| compound | system | theory | remark | result |
|---|---|---|---|---|
| the reaction SiF3N(CH3)2* → N(CH3)2* + SiF3* on Co/Si-terminated CoSi(100) | - | harmonic transition-state theory on r2SCAN+rVV10//rev-vdW-DF2 | the same calculation in rev-vdW-DF2 missed its lab check on barriers; a lower minimum than the products' lies just after the saddle; the saddle is mainly another motion than the bond's breaking; the slab's lower magnetic state isn't used | log10 of the backward rate constant in s⁻¹ (300 °C, per site at unit coverages) 1.6 |
| (1-102)-oriented α-Al2O3 with a hydroxylated surface (4.1 terminal and 4.1 bridging OH sites/nm²) | band of the Al-O stretch of OH bonded to Al (mixed with the motion of the slab's own bonds; 5 modes per cell), 1.2 nm² cell | rev-vdW-DF2 | - | mean length of the stretching bonds 1.806 Å |
| F-loss channel forming GeCl⁻ in DEA to gaseous GeFCl | - | B2GP-PLYP-D3(BJ)//ωB97X-D3(BJ) | not checked against measurements | thermochemical threshold energy at 0 K 4.18 eV |
| α-In2Se3-like monolayer Ga2S3 | at -1% biaxial strain, relaxed from a polar start, fourfold metal below and sixfold above | PBEsol with spin-orbit coupling | not checked against measurements | valence band maximum relative to the vacuum above (at 0.27 of the way from Γ to M) -6.710 eV; conduction band minimum relative to the vacuum above (at M) -4.992 eV |
| gas-phase reaction HfCpCl3 + C6H5OH → Hf(OC6H5)Cl3 + CpH | second reactant: a molecular model of a phenolic hydroxyl; surface modeled: an oxidised carbon mask, or a resist | r2SCAN-D4//ωB97X-D3(BJ) | not checked against measurements | activation enthalpy at 298 K (from separated reactants, singlet path) 57.6 kJ/mol |
| gas-phase reaction SiMe3(OMe) → SiMe3 + OMe | - | PBE0-D3(BJ) | not checked against measurements | bond dissociation enthalpy at 298 K 458.9 kJ/mol; reaction entropy at 298 K and 1 bar 165 J/(mol K) |
| Cl_ad on NiSi2(111) (Si termination) | 2.0 Cl atoms/nm², most stable site | rev-vdW-DF2 | - | vibrational frequency of Cl in the fixed host (lowest of three modes) 60 cm⁻¹; vibrational frequency of Cl in the fixed host (middle of three modes) 80 cm⁻¹; vibrational frequency of Cl in the fixed host (highest of three modes) 317 cm⁻¹ |
| bare W(110) | reaction HfCp(NMe2)3 → Hf(C5H5)(NMe2)2* + NMe2* (HfCp(NMe2)3 = (cyclopentadienyl)tris(dimethylamido)hafnium) at a full inhibitor layer of iodoethane (bound by EtI → C2H4* + I* + ½ H2; 2.7 per nm²), 1.48 nm² cell | r2SCAN+rVV10 | the inhibitors move aside, over an unknown barrier | Bader charge of the reacting W atom at the transition state 0.32 e; Bader charge of the reacting Hf atom at the transition state 2.29 e; Bader charge of the reacting N atom at the transition state -1.17 e |
| pristine TiN(100) | reaction MoCl5 → MoCl4* + Cl* at a full inhibitor layer of thiophene (bound by thiophene → C4H3S* + ½ H2; 3.9 per nm²), 1.78 nm² cell, gas at 10 Pa | transition-state theory on r2SCAN+rVV10 | not checked against measurements; no saddle was found; the products lie above the transition state; with estimated vibrations | log10 of the forward rate per site in s⁻¹, ignoring the reverse reaction (400 °C) 4.1 |
| amorphous In2O3 | O atom (bonded to 3 In at 2.12 to 2.17 Å), defect-free, quenched sample 3 | r2SCAN | such values missed their lab check; a learned potential made the glass | quadrupole coupling C_Q of ¹⁷O 4.07 MHz; field-gradient asymmetry η 0.43 |
| amorphous MoO3 with 4.1 × 10¹⁴ OH/cm² (model of Mo native oxide) | tetrakis(dimethylamido)hafnium adsorbed on a full inhibitor layer of acetic acid (bound by AcOH + OH* → C2H3O2* + H2O; 4.1 per nm²), 1.46 nm² cell | optB88-vdW//r2SCAN+rVV10 | not checked against measurements; a structure isn't fully relaxed; includes a rearrangement of the surface; one patch of a glass that a learned potential made; the reference layer relaxed to a lower form | molecular adsorption energy (negative if bound) -1.50 eV |
| missing aluminum atom at the C15 Al2Ca(111) surface terminated by calcium | top atoms shifted to the lowest form found in the cut's own cell | r2SCAN | this method missed its lab check on pure metals' adatoms; uses lower magnetic states in which it wasn't relaxed; this form of the face wouldn't be stable in equilibrium | migration barrier 2.54 eV; activation energy of diffusion, formation plus migration (stoichiometric crystal at 300 °C) 3.95 eV |